First-principles data

monoclinic K<sub>2</sub>(OH)Br in P2<sub>1</sub>/m, native potassium interstitial
functional: r2SCAN with HSE06 band edges
transition level ε(0/+1) measured from the VBM: 4.99 eV
transition level ε(0/+1) measured down from the CBM: 0.18 eV